A Lu vacancy in Al₂Lu in Fd3̄m, cubic was studied in RPBE + dilute-defect thermodynamics (remark: the same calculation in r2SCAN missed its lab check on diffusion in compounds), where its apparent defect formation energy at 300 °C, stoichiometric composition equals 1.71 eV, its Arrhenius formation energy at 300 °C in Al-rich material (0.2 at.% excess Al) equals 0.74 eV and its Arrhenius formation energy at 300 °C in Lu-rich material (0.2 at.% excess Lu) equals 2.68 eV.
A C–H defect pair (C_O–Hᵢ) in monoclinic zirconia (charge +3, at a 3-fold site of O, C1 symmetry, local vibrational mode: the highest of 5, mainly a stretch of C-H) was studied in r2SCAN, where its anharmonic fundamental wavenumber without mode coupling equals 2983 cm-1, its first-overtone band position including anharmonicity equals 5846 cm-1, its anharmonically corrected fundamental band position after H-to-D exchange equals 2211 cm-1, its anharmonicity-corrected H/D isotopic wavenumber ratio equals 1.350 and its (ν_anh − ν_harm)/ν_harm equals -3.9 %.
Within scalar-relativistic r2SCAN, the W + Ir system (two neutral atoms in free space) (Ir → W (at rest), vs. E_lab, classical scattering on the repulsive part of V(r), lowest state found) (remark: not checked against measurements) is found to have a nuclear contribution to the stopping cross section at 205 eV of 523 eV Å², a nuclear contribution to the stopping cross section at 614 eV of 1090 eV Å², a nuclear contribution to the stopping cross section at 2046 eV of 2220 eV Å² and a nuclear contribution to the stopping cross section at 6137 eV of 3950 eV Å².
an O vacancy with added Cl near the interface of orthorhombic Hf0.5Zr0.5O2(100) on amorphous SiO2 (0.7 Å into the orthorhombic Hf0.5Zr0.5O2 from interface 1) was studied in HSE06 (remark: one site in one model), where its total spin magnetisation in charge state +1 equals 0.00 μ_B, its closest-neighbor bond length of the Cl atom, to Zr, charge state +1 equals 2.402 Å and its net atomic charge on the Cl atom from IAO population analysis, charge state +1 equals -0.15 e.
A Ga atom (bonded to 4 O at 1.83 to 1.98 Å) in amorphous In-Ga-Zn-O (In:Ga:Zn = 4:1:1) (pristine structure from quench run 4) was studied in r2SCAN with semicore states (remark: such values missed their lab check; a learned potential made the glass), where its ⁷¹Ga quadrupolar coupling constant C_Q equals -27.2 MHz.
A freestanding 1.24-nm-thick (100)-oriented thin film of cobalt disilicide (CoSi₂) in Fm3̄m, cubic (9 atomic planes, Si termination on each side, ordered H adsorption on the top surface at 7.1 atoms nm⁻²) was studied in r2SCAN, where its perpendicular offset Δz of H above the highest-lying atom of the film equals 1.43 Å and its shortest H–Si adsorbate–substrate distance equals 1.49 Å.
An O atom (bonded to 1 In, 1 Ga and 1 Zn; to 1 In, 1 Ga and 2 Zn without the defect; 2.51 Å from the defect) at an O vacancy (charge 0; the missing O was bonded to 3 In and 1 Ga; nearest metals In at 1.5 Å, In at 2.1 Å, Ga at 2.5 Å, In at 2.8 Å and Ga at 3.5 Å) in amorphous InGaZnO₄ (a-InGaZnO₄) was studied in LAK on r2SCAN geometries (remark: such values missed their lab check; a learned potential made the glass), where its ¹⁷O quadrupolar coupling constant C_Q equals 5.33 MHz.
Within HSE06, S on N's site in wurtzite GaN in P63mc (remark: a further charge may be stable; this method missed its lab check) is found to have a highest stable charge state of 1 e and a lowest stable charge state of 0.00 e.
The reaction SiH2* → SiH* + H* (decomposition of an adsorbed fragment; the group's H moves to a surface Si atom that is bonded to its site) bridging neighbouring atoms of two dimers in one row (Si and Ge) on Si(001) 2×1 surface without co-adsorbates (2.36 nm² surface cell) was studied in r2SCAN+rVV10 (remark: this method missed its lab check on barriers; a state with two lone dangling bonds may have a lower, spin-polarized form), where its energy barrier equals 1.00 eV and its reverse activation energy equals 0.84 eV.
the reaction AlH2(EtCp)* → AlH2* + (EtCp)* on Al/Co-terminated CoAl(110) was studied in RPBE//rev-vdW-DF2 (remark: this method puts whole depositions too far uphill), where its reaction energy E_rxn, non-interacting separate adsorbates equals -0.21 eV.
the gas-phase reaction Zn(OMe)2 + NH3 → Zn(NH2)(OMe) + MeOH was studied in transition-state theory on r2SCAN-D4//PBE0-D3(BJ) (remark: not checked against measurements; the saddle lies below the separated products; the reactants first form a complex; the barrier from the reactants' complex may be much higher), where its log10(k′/s⁻¹), with k′ the pseudo-first-order rate constant at 100 Pa co-reactant and 200 °C equals 4.3, its log10(k′/s⁻¹), with k′ the pseudo-first-order rate constant at 100 Pa co-reactant and 300 °C equals 4.0 and its log10(k′/s⁻¹), with k′ the pseudo-first-order rate constant at 100 Pa co-reactant and 400 °C equals 3.8.
Within HSE06 on r2SCAN geometries, an In atom (neighbours O at 2.12, 2.14, 2.15, 2.22 and 2.34 Å; H at 1.80 Å; nearest metal Zn at 3.10 Å; 1.8 Å from the defect) at interstitial H (charge -1; as H on metal; nearest metals In at 1.8 Å, In at 2.2 Å, Ga at 2.9 Å, In at 3.0 Å and Zn at 3.7 Å) in amorphous In-Ga-Zn-O (In:Ga:Zn = 3:1:1) (remark: such values missed their lab check, which had only other elements; a learned potential made the glass; usually not the lowest form at this charge; includes a lasting rearrangement of the glass) is found to have a C_Q (e²qQ/h) of ¹¹⁵In of -257 MHz and a quadrupolar asymmetry parameter ηQ of 0.48.
wurtzite Al₀.₉₁₇Lu₀.₀₈₃N, 180° domain wall, (101̄0) wall plane (zigzag inversion domain wall IDB*, one random distribution of the alloying elements, 216 sites in the model) was studied in PBEsol on r2SCAN+rVV10 geometries (remark: not checked against measurements), where its γDW equals 202 mJ/m² and its mean Eb for domain wall motion by one step, wall kept flat equals 478 mJ/m².
An O atom (bonded to 3 In at 2.07 to 2.12 Å) in amorphous In-Ga-Zn oxide (In:Ga:Zn = 2:1:1) (defect-free, quenched sample 3) was studied in r2SCAN (remark: such values missed their lab check; a learned potential made the glass), where its ¹⁷O quadrupolar coupling constant C_Q equals 2.83 MHz and its quadrupolar asymmetry parameter ηQ equals 0.26.
the bond-breaking step that turns adsorbed TiCl₂ into adsorbed TiCl plus chlorine adatom on N/Ti-terminated TiN(100) was studied in rev-vdW-DF2 (remark: this method missed its lab check; the saddle has no imaginary mode on a rigid slab), where its activation energy from the adsorbed reactant equals 1.65 eV.
Within optB86b-vdW, a 4-layer stack of InSe in AbbA BccB CbbC AccA stacking (site letters run upward through the stack, cations lowercase and anions uppercase) (remark: not checked against measurements) is found to have an average electrostatic potential at the atoms of layer 2 relative to those of layer 1 (layers numbered from the bottom) of 7.5 mV, an average electrostatic potential at the atoms of layer 3 relative to those of layer 2 (layers numbered from the bottom) of 0.0 mV and an average electrostatic potential at the atoms of layer 4 relative to those of layer 3 (layers numbered from the bottom) of -7.5 mV.
TaI* + * → Ta* + I* on Si-terminated TaSi₂(101̄2), with * a surface site was studied in r2SCAN+rVV10//rev-vdW-DF2 (remark: this method puts whole depositions too far uphill; the surface itself rearranges), where its reaction energy E_rxn, non-interacting separate adsorbates equals 1.09 eV.
Within PBEsol on r2SCAN geometries, Sn in solid solution in nickel monoaluminide (NiAl) in Pm3̄m, cubic (chemical potentials bounded by the elemental phases or spontaneous vacancy formation, competing compounds not considered) (remark: the same calculation in r2SCAN missed its lab check; this route is in doubt) is found to have a Ni-rich equilibrium activation enthalpy of diffusion via V_Ni, with its most stable site as the zero of energy of 6.40 eV, a Ni-rich equilibrium activation enthalpy of diffusion via V_Al, with its most stable site as the zero of energy of 2.59 eV, an Al-rich equilibrium activation enthalpy of diffusion via V_Ni, with its most stable site as the zero of energy of 3.04 eV and an Al-rich equilibrium activation enthalpy of diffusion via V_Al, with its most stable site as the zero of energy of 3.71 eV.
Within ωB97X-D3(BJ), gaseous MoOCl(OtBu)⁻ (doublet, anion of: (tert-butoxo)chlorooxomolybdenum) is found to have a ZPE correction of 3.517 eV.
CH₃CH₂CH* → CH₃CH₂C* + H* on the Si-terminated (101̄1) surface of hexagonal MoSi₂ was studied in r2SCAN+rVV10//rev-vdW-DF2 (remark: not checked against measurements), where its reaction energy E_rxn, non-interacting separate adsorbates equals 0.15 eV.
MoCl5 adsorbed on a full inhibitor layer of acetic acid (bound by AcOH + OH* → C2H3O2* + H2O; 5.4 per nm²) on amorphous Al₂O₃ film surface with an areal OH density of 7.2/nm² (1.11 nm² supercell) was studied in transition-state theory on HSE06-D3(BJ)//r2SCAN+rVV10 (remark: not checked against measurements; one patch of a glass that a learned potential made; the reference layer relaxed to a lower form; the slab has a lower form; with estimated vibrations), where its Arrhenius activation energy Ea,des for desorption of the intact molecule, T = 400 °C equals 1.12 eV, its log10(k_des/s⁻¹) for molecular desorption at 250 °C equals 8.6, its log10(k_des/s⁻¹) for molecular desorption at 400 °C equals 11.0 and its log10(k_des/s⁻¹) for molecular desorption at 550 °C equals 12.6.
A Zn atom (bonded to 5 O; 2.73 Å from the defect) at an O vacancy holding two H (charge +2; as one H on metal and a hydroxyl; the missing O was bonded to 1 In and 3 Zn; nearest metals Zn at 1.9 Å, Zn at 1.9 Å, In at 2.4 Å, Zn at 2.5 Å and Zn at 3.0 Å) in amorphous In-Zn-O with In:Zn = 1:3 was studied in HSE06 on r2SCAN geometries (remark: such values missed their lab check; a learned potential made the glass), where its C_Q(⁶⁷Zn) equals -29.1 MHz.
The reaction Ru(tmm)(CO)3 → Ru(tmm)(CO)2* + CO* (Ru(tmm)(CO)3 = tricarbonyl(trimethylenemethane)ruthenium) at a full inhibitor layer of pivalic acid (bound by tBuCOOH → C5H9O2* + ½ H2; 3.4 per nm²), less one molecule per cell, on Cu (111), bare (1.48 nm² supercell) was studied in optB88-vdW//r2SCAN+rVV10 (remark: not checked against measurements; an unconfirmed saddle; the inhibitors move aside, over an unknown barrier), where its saddle-point energy relative to the isolated reactants equals -0.03 eV, its activation energy from the adsorbed state equals 0.44 eV and its ΔE‡ shift of the TS level by the inhibitor (inhibited − uninhibited, best site on each) equals 0.01 eV.
the gas-phase addition pathway from MoO₂F₂ + H₂ to Mo(OH)₂F₂ was studied in transition-state theory with Eckart tunneling on PW6B95-D3(BJ)//ωB97X-D3(BJ) (remark: not checked against measurements; needs a change of spin, so may be far slower; may be far slower at low pressure; a path in another spin may be far faster), where its log10 of the HPL rate coefficient (cm³ molecule⁻¹ s⁻¹) on the singlet PES at 100 °C equals -39.1, its log10 of the HPL rate coefficient (cm³ molecule⁻¹ s⁻¹) on the singlet PES at 200 °C equals -34.1, its log10 of the HPL rate coefficient (cm³ molecule⁻¹ s⁻¹) on the singlet PES at 300 °C equals -30.5 and its log10 of the HPL rate coefficient (cm³ molecule⁻¹ s⁻¹) on the singlet PES at 400 °C equals -27.9.
Within HSE06-D3//r2SCAN+rVV10, AlCl₃ adsorbate on a clean bixbyite Y₂O₃(111) slab (coverage 0.52 per nm², reacted: split into AlCl2 (on O and Y) and Cl (on Y), 1 Al-Cl bond opened) (remark: not checked against measurements; counts from the monomer, though the vapour can be largely dimers; other products may be lower) is found to have an E_ads for reactive adsorption from the gas phase (negative if exothermic) of -4.76 eV.
the gas-phase silylation AlCl3 + SiHCl3 → Al(SiCl3)Cl2 + HCl was studied in transition-state theory with Eckart tunneling on r2SCAN-D4//ωB97X-D3(BJ) (remark: not checked against measurements), where its log₁₀ of the rate coefficient in cm³ molecule⁻¹ s⁻¹ at 100 °C in the high-pressure limit equals -34.3, its log₁₀ of the rate coefficient in cm³ molecule⁻¹ s⁻¹ at 200 °C in the high-pressure limit equals -30.1, its log₁₀ of the rate coefficient in cm³ molecule⁻¹ s⁻¹ at 300 °C in the high-pressure limit equals -27.4 and its log₁₀ of the rate coefficient in cm³ molecule⁻¹ s⁻¹ at 400 °C in the high-pressure limit equals -25.4.
the reactant complex of the gas-phase ligand exchange ScCp2Cl + AlH3 → ScHCp2 + AlH2Cl (singlet) was studied in ωB97X-D3(BJ), where its Sc-Cl internuclear distance for the bond broken in going from reactants to products equals 2.36 Å, its scandium-chlorine bond order from Mayer analysis for the bond that the reaction breaks equals 1.04, its Al-H internuclear distance for the bond broken in going from reactants to products equals 1.64 Å, its aluminum-hydrogen bond order from Mayer analysis for the bond that the reaction breaks equals 0.59, its Sc-H internuclear distance for the bond formed in going from reactants to products equals 1.96 Å and its bond order (Mayer) of the Sc–H bond formed on going from reactants to products equals 0.36.
Within scalar-relativistic MP2, the Ge + Hf system (two neutral atoms in free space) (lowest-energy spin-unrestricted solution found) (remark: unlike r2SCAN's) is found to have a number of excess majority-spin electrons at a distance of 1.3 Å of 0.00.
the surface reaction CH₂NC_ads → CH₂_ads + CN_ads on NiSi₂(111), Si termination was studied in rev-vdW-DF2 (remark: not checked against measurements), where its reaction energy E_rxn, non-interacting separate adsorbates equals 0.02 eV.
The reaction Si-H* + Ru(EtCp)2 → Si-Ru(EtCp)* + EtCpH (Ru(EtCp)2 = bis(ethylcyclopentadienyl)ruthenium) at a full inhibitor layer of (dimethylamino)trimethylsilane (bound by SiMe3(NMe2) + H* → SiC3H9* + C2H7N; 3.4 per nm²) on Si(100)-(2×1):OH,H (one pair per dimer, OH confined to one side of the dimer row) (1.18 nm² supercell, gas pressure 10 Pa) was studied in transition-state theory on optB88-vdW//r2SCAN+rVV10 (remark: not checked against measurements; crowded by its periodic images; from a constrained structure, not a true saddle; the final products' energy is unknown; with estimated vibrations), where its log10 of the site-normalised net rate (s⁻¹) at 150 °C, parallel reactions not considered equals -86.5, its log10 of the site-normalised net rate (s⁻¹) at 250 °C, parallel reactions not considered equals -70.6 and its log10 of the site-normalised net rate (s⁻¹) at 350 °C, parallel reactions not considered equals -59.8.
the Lu + Hf system (two neutral atoms in free space) (lowest-energy spin-unrestricted solution found) was studied in scalar-relativistic Hartree-Fock (remark: unlike r2SCAN's), where its number of excess majority-spin electrons at a distance of 1.6 Å equals 5, its number of excess majority-spin electrons at a distance of 1.8 Å equals 5, its number of excess majority-spin electrons at a distance of 2 Å equals 5 and its number of excess majority-spin electrons at a distance of 2.2 Å equals 5.
the step from cyclo[CCHCH(O)CHCHCH]* and O* (initial state) to cyclo[CCCH(O)CHCHCH]* and OH* (final state) on the Rh(211) facet was studied in harmonic transition-state theory on RPBE//rev-vdW-DF2, where its 200 °C forward rate constant per site at unit coverages, log10(k/s⁻¹) equals 1.8, its 300 °C forward rate constant per site at unit coverages, log10(k/s⁻¹) equals 3.8, its 400 °C forward rate constant per site at unit coverages, log10(k/s⁻¹) equals 5.2 and its log10 of the backward rate constant in site⁻¹ s⁻¹ at 300 °C and unit coverages equals 0.5.